Computed values

extra La atom in amorphous SiOₓ with x = 1.75, defect charge +3, EF at mid-gap, mean over cells (lowest-energy site in each) by HSE06 on r²SCAN geometries (remark: not checked against measurements; the glass is a bond-switching model) -> solution energy relative to a free La atom -1.96 eV
ZrSi2 (Cmcm), Ni_i defect by optB86b-vdW on r²SCAN geometries (remark: not checked against measurements) -> dissolution energy of Ni, referenced to bulk Ni -0.94 eV
SnO2 in non-crystalline form, one triplet O2 molecule, lowest-energy site in one cell, centered 2.67 Å from the nearest atom of the pristine glass, shortest O–O contact 2.63 Å by r²SCAN on r²SCAN+rVV10 geometries (remark: not checked against measurements; a learned potential made the glass; the search can miss sites where the gas takes an electron or reacts) -> E_sol (vs. free gas, < 0 if bound) 0.15 eV
Nb2N (P-31m), Be_N defect, most favorable crystallographically distinct site, rich conditions limited only by the pure elements or spontaneous vacancies, no other intermetallics or compounds included by optB86b-vdW on r²SCAN geometries (remark: not checked against measurements) -> heat of solution of bulk beryllium at the Nb-rich limit 1.02 eV, heat of solution of bulk beryllium at the N-rich limit 4.17 eV
an extra Co atom in amorphous GeO2, charge +2, Fermi level at mid-gap, mean over cells' lowest sites by HSE06 on r²SCAN geometries (remark: not checked against measurements; a learned potential made the glass) -> solution energy relative to a free Co atom -4.50 eV
Ni2Si (Pnma), P trapped at a vacancy of Si, P next to 9 Ni, including the vacancy's formation, P taken from PH3 with release of H2, removed Si referred to the pure element by RPBE on rescaled r²SCAN geometries (remark: not checked against measurements) -> solution energy E_sol excluding zero-point energy 0.58 eV, heat of solution with the ZPE correction calculated in r2SCAN 0.41 eV
NbSi2 (P6222), Pt on Si's site by PBEsol on r²SCAN geometries (remark: not checked against measurements) -> Pt impurity formation energy, referenced to bulk Pt and bulk Si 0.97 eV
extra Ga atom in densified amorphous SiO2, defect charge +1, EF at mid-gap, mean over cells (lowest-energy site in each) by HSE06 on r²SCAN geometries (remark: not checked against measurements; the glass is a bond-switching model) -> solution energy relative to a free Ga atom -1.89 eV
Mo3Si (Pm-3n), Ar bound to the Mo vacancy, Ar in a Mo vacancy surrounded by 10 Mo and 4 Si, vacancy creation included, Ar supplied as gas, removed Mo to pure Mo by RPBE on rescaled r²SCAN geometries (remark: not checked against measurements) -> solution energy E_sol excluding zero-point energy 9.02 eV, heat of solution with the ZPE correction calculated in r2SCAN 9.06 eV
WN (Pm-3m), Na_W defect by optB86b-vdW on r²SCAN geometries (remark: not checked against measurements) -> Na impurity formation energy, referenced to bulk Na and bulk W 3.58 eV
V2N (P-31m), Be on N's site, the lowest of the inequivalent sites by optB86b-vdW on r²SCAN geometries (remark: not checked against measurements) -> defect formation energy of dissolved Be, chemical potentials set by bulk Be and N2 4.83 eV
Al3Ti (I4/mmm), Cd_Ti defect, element-rich limits at μi = μi(pure element) or where a vacancy formation energy reaches zero, other compounds neglected by PBEsol on r²SCAN geometries (remark: not checked against measurements) -> heat of solution of bulk cadmium at the Ti-rich limit 2.65 eV, heat of solution of bulk cadmium at the Al-rich limit 1.03 eV